Simulation summary

Q: What does DFT (LDA) give for Mg2GeO2Se2 in Cm?
A: The volume is 19.4 Å³/atom.

Task: estimate the DFT (LDA) result for a sheet of TiS2 in P-3m1 (2 layers).
Answer: WF 6.07 eV

Q: What does DFT-PBEsol give for Ru2GeSi in P2_1?
A: The bulk modulus B is 212 GPa.

Q: What does SevenNet-0 (machine-learned potential) give for a neutral vacancy on the O sublattice (site 1 of 4) in Mg5ZnO6 in P-6m2 (vs. pure elements, 36 atoms/cell)?
A: The energy of formation is 6.38 eV.